{"compound": "amorphous SiO2 surface bearing 4.1 OH groups per nm²", "system": "reaction [C4H7O2]* + Mo(CO)6 → [C4H7O2]Mo(CO)5* + CO at a full inhibitor layer of butanoic acid (bound by nPrCOOH + OH* → C4H7O2* + H2O; 3.4 per nm²), less one molecule per cell,, surface cell area 1.45 nm², p = 10 Pa", "method": "transition-state theory on optB88-vdW//r2SCAN+rVV10", "remark": "not checked against measurements; a higher saddle may lie on the way; an unconfirmed saddle; one patch of a glass that a learned potential made; the slab has a lower form; with estimated vibrations", "Arrhenius E_a of the reaction from the adsorbed state at 250 °C [eV]": 1.20, "decadic logarithm of the rate coefficient in s⁻¹ for reaction out of the adsorbed state at 250 °C": 1.5, "log10 of the rate constant of the reverse reaction in s⁻¹ at 250 °C": 11.1, "log10 of the reaction probability at 250 °C": -7.4}